Crystal & Space group & System & Theory & Remark & Result \\
\hline
an isolated pair of neutral Sn and Ir atoms & - & lowest electronic state found, classical scattering by the repulsive part of the potential, by centre-of-mass energy & scalar-relativistic MP2 & not checked against measurements & transport cross section at 100 eV 5.58 Å²; transport cross section at 300 eV 3.71 Å² \\
gas-phase ion-pair formation e⁻ + Ni(vtms)(CO)2 → Ni(CO)2⁻ + SiMe3(vinyl)⁺ + e⁻ & - & vtms: vinyltrimethylsilane & r²SCAN-D4//ωB97X-D3(BJ) & not checked against measurements; the double hybrid and the other functionals disagree & Eth (thermochemical, 0 K) 9.76 eV \\
amorphous In-Ga oxide (In:Ga = 1:2) & - & O atom (bonded to 3 Ga; 2.69 Å from the defect) at an O vacancy holding one H (charge +1; as H on metal; the missing O was bonded to 2 In and 1 Ga; nearest metals Ga at 1.9 Å, In at 2.2 Å, In at 2.4 Å, Ga at 3.0 Å and Ga at 3.4 Å) & r²SCAN & not checked against measurements; a learned potential made the glass; without the cell's charged background, about 0.2 eV higher per unit of positive charge; with the core hole its sign may differ & ΔEB(O 1s, initial state) with respect to the pristine-film O average 0.88 eV; initial-state O 1s core-level binding energy shift relative to the same atom in the defect-free structure 0.26 eV \\
amorphous In-Ga-Zn-O (In:Ga:Zn = 5:1:3) & - & In atom (bonded to 5 O; 3.93 Å from the defect) at an O vacancy holding two H (charge 0; as two H on metals; the missing O was bonded to 3 In and 1 Zn; nearest metals In at 1.9 Å, In at 2.5 Å, In at 2.5 Å, Zn at 2.6 Å and In at 3.6 Å) & r²SCAN & not checked against measurements; a learned potential made the glass; with the core hole its sign may differ & ΔEB(In 1s, initial state) with respect to the pristine-film In average 0.05 eV; initial-state In 1s core-level binding energy shift relative to the same atom in the defect-free structure -0.04 eV \\
the aqueous cleavage of the Si-Ge bond of SiF3-GeH3 (a cluster model of SiGe) by water & - & 3 further explicit waters, in pure water, associative path & B3LYP-D4/C-PCM & this method missed its lab check; ωB97M-V's barriers for Ge and SiGe are far above those from measured etch rates & G(top) − G(bottom) at 25 °C for the two points that set the ωB97M-V barrier 88.2 kJ mol⁻¹ \\
amorphous In-Ga-Zn-O (In:Ga:Zn = 1:4:1) & - & O atom (bonded to 2 Ga and 1 Zn at 1.81 to 1.92 Å), defect-free, quenched sample 2 & r²SCAN with semicore states & such values missed their lab check; a learned potential made the glass & ¹⁷O C_Q 4.85 MHz \\
rutile cell of 16 TiO₂ formula units with substitution of 1 La for Ti and 1 F for O & - & lowest arrangement found, stress-free, space group Cm, the ideal rutile cell's axes a ≤ b & PBEsol on r²SCAN+rVV10 geometries & not checked against measurements; the rutile cell is partly reconstructed; the rutile cell can't hold a distortion that may lower it & site-averaged aa component of the O Born effective charge tensor -2.88 e; average Born effective charge of O along the b axis -2.93 e; mean oxygen Born dynamical charge along c -3.50 e; site-averaged aa component of the F Born effective charge tensor -1.73 e; average Born effective charge of F along the b axis -1.45 e; mean fluorine Born dynamical charge along c -2.02 e \\
alpha-AlF₃ & R3̄c, no. 167 & point defect C_F & r²SCAN & - & Bader charge on C for defect charge state q = -3 -3.01 e \\
ZrO2/SiO2 on Si(001) & - & O atom (bonded to 2 Si at 1.66 to 1.69 Å and 1 Zr at 2.49 Å; 0.6 Å into the amorphous SiO2 from the SiO2/ZrO2 interface nearest the channel's lower face) in a stack & HSE06 ΔSCF & atoms' shifts narrowly missed their lab check; one small model of the interface & O 1s binding energy shift with respect to the average peak position within the amorphous SiO₂ on the upper surface of the channel 0.53 eV \\
a-InGaZnO₄ (cooling rate 3 K/ps) & - & Ga atom (neighbours O at 1.79, 1.88 and 1.89 Å; nearest metal Zn at 2.99 Å; 1.79 Å from the defect) with the most spin in its sphere at an O vacancy (charge +1; the missing O was bonded to 2 Ga and 2 Zn; nearest metals Ga at 1.8 Å, Zn at 2.0 Å, Zn at 2.3 Å, Ga at 2.4 Å and Ga at 3.6 Å) & LAK on r²SCAN geometries & not checked against measurements; a learned potential made the glass; the isotropic part lacks core polarization; this form is never the stable one in HSE06 & ⁶⁹Ga Fermi-contact hyperfine constant 1353 MHz; smallest-magnitude principal value of the ⁶⁹Ga hyperfine tensor 1287 MHz; ⁶⁹Ga hyperfine principal value (intermediate in magnitude) 1290 MHz; gallium-69 principal hyperfine parameter A of largest magnitude 1482 MHz \\
CsCl-type CaPd & - & r2SCAN structure & LAK & - & average Fermi velocity 8.16 ×10⁵ m/s \\
monoclinic (P21/c) Hf0.5Zr0.5O2 with Ge on 9.38% of the cation sites & - & stress-free, one quasi-random Zr15Hf14Ge3O64 cell & LDA & - & εr^S (static, mean) 18.4; minimum principal static dielectric constant (clamped, constant strain) 15.6; intermediate principal clamped static permittivity ε^S 18.7; ε_max^S (static, largest principal value) 20.8 \\
IrAl & Pm-3m & P trapped at a vacancy of Al, P next to 8 Ir and 6 Al & r²SCAN & the real crystal is probably full of vacancies, unlike this ideal one & closest P-Ir contact 2.57 Å; closest P-Al contact 3.03 Å; P–vacancy distance (vacancy on the nearest ideal Al site) 0.00 Å \\
Pd adatom on free-standing single-layer hexagonal BN with a four-atom vacancy (one N plus its three nearest neighbours) whose 6 rim atoms are singly H-terminated & - & - & RPBE on r²SCAN+rVV10 geometries & not checked against measurements & energy barrier for passing through the monolayer from the landing site 0.80 eV \\
dangling bond on an N atom bonded to two Ga and one Al, near Si₃N₄/polar-Al₀.₂₅Ga₀.₇₅N interfaces & - & 1.0 Å into the Al0.25Ga0.75N from interface 2, the N face, (000-1), of Al0.25Ga0.75N against Si3N4, total charge 0, reaction: N-H + H′2 → N-H′ + HH′ & HSE06 & one path at one site in one model; an end point may not be fully relaxed; the path dips below its end; not checked against measurements & reaction energy, ΔE 0.00 eV \\
aqueous In(OH)2(H2O)-OSn(OH)3 & - & before any attack on the bond shown by the dash & ωB97M-V/SMD//B3LYP-D4 & - & bond order (Wiberg) of the In–O linkage to the departing fragment 0.54; charge of the central In in Knizia's intrinsic atomic orbital scheme 1.65 e; charge of the departing O atom in the intrinsic atomic orbital basis -1.06 e; E_HOMO -10.721 eV; ε_LUMO (orbital may be diffuse) -0.364 eV \\
Al₃Sc & Pm3̄m, no. 221 & Mn substituting for Al at the (111) antiphase boundary, with a shift of 1/2[1-10] & PBEsol on r²SCAN geometries & not checked against measurements & ΔE_seg (site adjacent to the fault plane, nearest position, negative = segregation favored) 0.083 eV; E_seg at the most stable site near the fault, negative for binding -0.395 eV \\
otherwise H-covered Si(110) & - & reaction Cl* + H* → HCl(g) (recombinative desorption) at two bonded surface atoms (Si-Cl and Si-H), 1.25 nm² cell & transition-state theory on HSE06-D3(BJ)//r²SCAN+rVV10 with a ωB97M-V cluster correction & r2SCAN+rVV10 missed its lab check on barriers; the products lie above the transition state & common logarithm of the reaction rate constant over the barrier (s⁻¹) at T = 400 °C -7.3; common logarithm of the reaction rate constant over the barrier (s⁻¹) at T = 600 °C -2.5; common logarithm of the reaction rate constant over the barrier (s⁻¹) at T = 800 °C 0.6; common logarithm of the reaction rate constant over the barrier (s⁻¹) at T = 1000 °C 2.7 \\
methylated amorphous SiO₂ with 2.8 Si-CH₃/nm² and 1.4 OH/nm² (model of SiOCH) & - & p-toluidine adsorbed, 1.45 nm² cell & transition-state theory on r²SCAN+rVV10 & not checked against measurements; one patch of a glass that a learned potential made; the slab may have a lower form & Arrhenius activation energy Ea,des for desorption of the intact molecule, T = 250 °C 0.92 eV; log10 of the prefactor of molecular desorption in s⁻¹ at 250 °C 18.3; 150 °C rate constant for desorption as the intact molecule, as log10(k/s⁻¹) 7.4; 250 °C rate constant for desorption as the intact molecule, as log10(k/s⁻¹) 9.5; 350 °C rate constant for desorption as the intact molecule, as log10(k/s⁻¹) 10.9; 450 °C rate constant for desorption as the intact molecule, as log10(k/s⁻¹) 11.9 \\
CH₃CHC on Mo(321) & - & - & RPBE//rev-vdW-DF2 & the same calculation in rev-vdW-DF2 missed its lab check & formation energy ΔEf with respect to gaseous CH₄ and H₂ 2.81 eV \\
AlAs & - & point defect Oᵢ, in the lowest form on its migration path & r²SCAN & a rival form or path lies close; not checked against measurements & defect relaxation volume in charge state -2 at EF = E_VBM 3.1 Å3; V_rel (q = -2, EF = CBM) 9.4 Å3 \\
monoclinic HfO₂ & P2₁/c, no. 14 & point defect Wᵢ & r²SCAN with HSE06 band edges & a lower state may be missing; an unsure finite-size correction; such peaks were too low in GaN & luminescence peak if a centre of charge +2 captures a hole radiatively 2.17 eV \\
cyclo[CH(SiCl₃)CHCHCHCH]* → C5H5* + SiCl₃* on the Si-terminated PtSi(011) surface (b < a < c) & - & - & rev-vdW-DF2 & this method missed its lab check; only an estimate, as no saddle converged & energy barrier for the surface reaction from the adsorbed initial state 2.12 eV; energy of the activated complex relative to the reactant in the gas phase -0.03 eV \\
β-Ga₂O₃ & - & point defect N_O, on the O site with 3 Ga neighbours at a mean 1.91 Å, net spin 1 μB at charge +2 and 0 μB at charge +1, in a metastable form at charge +1 & DD-r²SCAN + one-dimensional multiphonon theory with HSE06 coupling & the host also self-traps holes; the repulsion is overstated; such values missed their lab check badly, and real capture can be far faster & direct multiphonon hole capture cross-section at 300 K, charge state +1 1.2e-21 cm² \\